Q: What does r²SCAN give for Al4Ga2Sb5As [R3]?
A: The hole mass (harmonic mean over directions) is 0.191 m_e, the highest zone-centre vibration of the computed cell is 327.3 cm⁻¹ and the energy of mixing from Al2GaSb3 and Al2GaAs3 in the R3 structure is 3.409 meV/atom.

Task: estimate the HLE16 result for monoclinic BaGaTaO5 [C2/c, #15].
Answer: hole mass (harmonic mean over directions) 3.504 m_e

Task: estimate the r²SCAN result for orthorhombic ordered Ga0.75Al0.25P0.75Sb0.25 [Amm2, #38].
Answer: hole mass (harmonic mean over directions) 0.224 m_e

Q: What does r²SCAN+rVV10 give for BaMoO4 [I41/amd] (remark: doubtful)?
A: The hole mass (harmonic mean over directions) is 2.635 m_e.

Task: estimate the WC result for rhombohedral SrRuHgH6 [R3m, #160].
Answer: hole mass (harmonic mean over directions) 3.791 m_e

Q: What does WC give for monoclinic ordered ZnSnS1.5Se0.5 [Cm, #8]?
A: The hole mass (harmonic mean over directions) is 0.845 m_e.

Task: estimate the r²SCAN result for monoclinic BaAgI2Br [C2, #5] (remark: doubtful).
Answer: hole mass (harmonic mean over directions) 0.888 m_e

Q: What does LDA give for orthorhombic HfPb2GeO8 [Cmm2, #35] (remark: doubtful: the gap is so narrow that the bands may be inverted)?
A: The hole mass (harmonic mean over directions) is 1.746 m_e.

Task: estimate the r²SCAN+D3(BJ)-ATM result for monoclinic La2InS4Cl [C2/m, #12].
Answer: hole mass (harmonic mean over directions) 0.575 m_e

Task: estimate the TM result for monoclinic YScIn2N4 [P2/m, #10] (remark: doubtful).
Answer: hole mass (harmonic mean over directions) 0.429 m_e

Task: estimate the OFR2 result for triclinic ordered Zn0.5Cd0.5Se0.25S0.75 [P1, #1].
Answer: hole mass (harmonic mean over directions) 0.394 m_e

Task: estimate the GGA-PBEsol result for Cd2GeSe4 [I-4].
Answer: hole mass (harmonic mean over directions) 0.230 m_e

Task: estimate the PBEsol+D3 result for monoclinic Cd6TeS5 [Cm, #8].
Answer: hole mass (harmonic mean over directions) 0.227 m_e

Task: estimate the r²SCAN+rVV10 result for rhombohedral BaSb2Te4 [R-3m, #166].
Answer: hole mass (harmonic mean over directions) 0.246 m_e

Task: estimate the HISS result for rhombohedral FrFeF6 [R-3, #148] (remark: doubtful).
Answer: hole mass (harmonic mean over directions) 8.122 m_e

Q: What does TASK give for trigonal In3GaAl2P6 [P3m1, #156]?
A: The hole mass (harmonic mean over directions) is 0.381 m_e.

Task: estimate the GGA-PBEsol result for orthorhombic MgHg2SSe2 [Cmc21, #36].
Answer: hole mass (harmonic mean over directions) 0.139 m_e, shear modulus (Hill average) 14.58 GPa, Young's modulus (Hill average) 40.02 GPa, Poisson's ratio (Hill average) 0.372 and longitudinal speed of sound in a polycrystal 3.346 km/s

Task: estimate the GGA-PBEsol result for orthorhombic KNaCuAs [Ama2, #40].
Answer: hole mass (harmonic mean over directions) 0.845 m_e, shear modulus (Hill average) 10.99 GPa, Young's modulus (Hill average) 29.00 GPa, highest zone-centre vibration of the computed cell 290.1 cm⁻¹, energy of mixing from Na2CuAs and K2CuAs in the Cmcm structure 28.91 meV/atom and Poisson's ratio (Hill average) 0.320

Task: estimate the r²SCAN result for monoclinic CsNaZnS2 [C2/c, #15].
Answer: hole mass (harmonic mean over directions) 0.906 m_e

Q: What does r²SCAN+rVV10 give for monoclinic ordered W0.5Mo0.5Te1.75Se0.25 [Pm, #6] (remark: doubtful: two programs disagree under rVV10)?
A: The hole mass (harmonic mean over directions) is 1.431 m_e.

Task: estimate the MN15-L result for monoclinic ordered Cd0.75Zn0.25S0.75Te0.25 [Pm, #6].
Answer: hole mass (harmonic mean over directions) 0.346 m_e

Q: What does SOGGA give for rhombohedral CaPb2Br6 [R-3m, #166] (remark: doubtful)?
A: The hole mass (harmonic mean over directions) is 1.113 m_e.

Q: What does TM give for tetragonal Au2ZnCl4 [I-4, #82] (remark: doubtful: it relaxed to a cell whose proportions differ from the given one's by over 8%)?
A: The hole mass (harmonic mean over directions) is 2.580 m_e.

Q: What does r²SCAN+D3(BJ)-ATM give for tetragonal LaLuNb2S8 [I-4, #82]?
A: The hole mass (harmonic mean over directions) is 0.962 m_e.

Task: estimate the r²SCAN result for tetragonal ordered Sr0.75Ca0.25Cl2 [I4/mmm, #139] (remark: doubtful).
Answer: hole mass (harmonic mean over directions) 1.059 m_e

Task: estimate the rSCAN result for Ba2SH2 [P-3m1].
Answer: hole mass (harmonic mean over directions) 0.700 m_e

Q: What does r²SCAN give for monoclinic Cu2CdTiSTe3 [Cm, #8]?
A: The hole mass (harmonic mean over directions) is 0.477 m_e.

Q: What does HSE give for cubic CsRbSe [F-43m, #216] (remark: doubtful)?
A: The hole mass (harmonic mean over directions) is 2.224 m_e.

Task: estimate the r²SCAN+D4 result for monoclinic CaGa2O4 [P21, #4].
Answer: hole mass (harmonic mean over directions) 1.763 m_e

Task: estimate the rVV10 result for trigonal Sn3S5Se [P31m, #157].
Answer: hole mass (harmonic mean over directions) 0.665 m_e, shear modulus (Hill average) 19.99 GPa, Young's modulus (Hill average) 50.60 GPa, elastic constant C11 110.4 GPa and elastic constant C12 32.07 GPa

Task: estimate the revTPSS result for monoclinic MgGeP2O8 [C2/m, #12] (remark: doubtful).
Answer: hole mass (harmonic mean over directions) 1.824 m_e

Q: What does LDA give for monoclinic CsRbHfBr4I2 [Cm, #8] (remark: doubtful)?
A: The hole mass (harmonic mean over directions) is 1.186 m_e.